Task: estimate the DD-r2SCANH with spin-orbit coupling result for BeMgSe2 (I-42d).
Answer: DD-r²SCANH direct–fundamental gap difference E_g,dir − E_g 0.00 eV

Task: estimate the DD-r2SCANH with spin-orbit coupling result for CuAg2NaTe2 (C2/m).
Answer: DD-r²SCANH direct–fundamental gap difference E_g,dir − E_g 0.05 eV

Task: estimate the DD-r2SCANH with spin-orbit coupling result for MgGeTeO6 (P-31c).
Answer: DD-r²SCANH direct–fundamental gap difference E_g,dir − E_g 0.11 eV

Q: What does DD-r2SCANH give for kyanite (Al2SiO5) (P-1)?
A: The DD-r²SCANH direct–fundamental gap difference E_g,dir − E_g is 0.12 eV.

Q: What does DD-r2SCANH give for brookite (titanium(IV) oxide)?
A: The DD-r²SCANH direct–fundamental gap difference E_g,dir − E_g is 0.00 eV.

Task: estimate the DD-r2SCANH with spin-orbit coupling result for ZnBeTe2 (P-4m2).
Answer: DD-r²SCANH direct–fundamental gap difference E_g,dir − E_g 0.30 eV

Task: estimate the DD-r2SCANH with spin-orbit coupling result for ZnMgSe2 (P-4m2).
Answer: DD-r²SCANH direct–fundamental gap difference E_g,dir − E_g 0.00 eV

Task: estimate the DD-r2SCANH with spin-orbit coupling result for dolomite-type barium titanium borate (R-3).
Answer: DD-r²SCANH direct–fundamental gap difference E_g,dir − E_g 0.00 eV

Task: estimate the DD-r2SCANH with spin-orbit coupling result for rhombohedral BaTiO3 (R3m).
Answer: DD-r²SCANH direct–fundamental gap difference E_g,dir − E_g 0.32 eV

Q: What does DD-r2SCANH with spin-orbit coupling give for NbCu2KS4 (Ama2)?
A: The DD-r²SCANH direct–fundamental gap difference E_g,dir − E_g is 0.03 eV.

Q: What does DD-r2SCANH with spin-orbit coupling give for delafossite copper indium oxide (R-3m)?
A: The DD-r²SCANH direct–fundamental gap difference E_g,dir − E_g is 0.93 eV.

Q: What does DD-r2SCANH with spin-orbit coupling give for Zn5Te4Se (Imm2)?
A: The DD-r²SCANH direct–fundamental gap difference E_g,dir − E_g is 0.00 eV.

Task: estimate the DD-r2SCANH with spin-orbit coupling result for BeZnS2 (R3m).
Answer: DD-r²SCANH direct–fundamental gap difference E_g,dir − E_g 0.68 eV

Q: What does DD-r2SCANH with spin-orbit coupling give for kesterite SnBeCu2Se4?
A: The DD-r²SCANH direct–fundamental gap difference E_g,dir − E_g is 0.00 eV.

Task: estimate the DD-r2SCANH with spin-orbit coupling result for Al2GeTe (I-42d).
Answer: DD-r²SCANH direct–fundamental gap difference E_g,dir − E_g 0.00 eV

Task: estimate the DD-r2SCANH result for scandium dioxide (ScO2) (C2/m).
Answer: DD-r²SCANH direct–fundamental gap difference E_g,dir − E_g 0.16 eV